SCAN+rVV10 predicts that In4GaAlN6 (space group P3m1) has a hole mass (harmonic mean over directions) of 0.218 m_e.
r2SCAN+SOC gives ZrAuIn (space group P63mc, hexagonal) a volume of 21.0 Å³/atom.
AM05 predicts that MoPd3 (space group R-3m) has a theoretical band gap of 0.00 eV.
GGA-PBEsol predicts that MgCdZnS3 (space group R3m, rhombohedral) (uniaxial strain ∥ [11-20]: -2%) (remark: without LO-TO splitting) has a highest zone-center phonon of 364 cm-1.
HSE gives TaCo2Ru (space group P4/mmm, tetragonal) a volume of 12.5 Å³/atom.
r²SCAN gives V2NiSi2 (space group Immm, orthorhombic) a volume of 12.5 Å³/atom.
WC predicts that L1₂-ordered Pt3Ag (+1.6% biaxial strain parallel to (001)) has a density of states within about 0.2 eV of the Fermi level of 0.944 states/eV per atom and a mean Fermi velocity of 4.133 10⁵ m/s.
HSE12 gives SnSiO4 (space group P2221, orthorhombic) a theoretical smallest direct gap of 5.338 eV.